1. oxygen vacancy near the interface of (0001)-oriented GaN with Al₂SiO₅, 2.4 Å into the amorphous Al2SiO5 from interface 1, the Ga face, (0001), of GaN against Al2SiO5, total charge 0, reaction: Si-Si + H2 → Si-H + H-Si: RPBE + transition-state theory with a kT/h prefactor (remark: one path at one site in one model; the reactants have a lower arrangement; not checked against measurements) log10 of the zero-point-corrected forward rate per second (at 125 °C) 7.4, log10 of the zero-point-corrected forward rate per second (at 400 °C) 9.9
2. a regular Si-O bond near the interface of SiO2 on the polar faces of GaN, 1.4 Å into the amorphous SiO2 from interface 2, the N face, (000-1), of GaN against SiO2, total charge 0, reaction: Si-O + H2 → Si-H + H-O: HSE06 + transition-state theory with a kT/h prefactor (remark: one path at one site in one model; the bonds that change differ from those named; may include a change elsewhere in the stack; not checked against measurements) log10 of the zero-point-corrected forward rate per second (at 125 °C) -26.6, log10 of the zero-point-corrected forward rate per second (at 400 °C) -10.2, log10 of the zero-point-corrected reverse rate per second (at 125 °C) -3.8, log10 of the zero-point-corrected reverse rate per second (at 400 °C) 3.3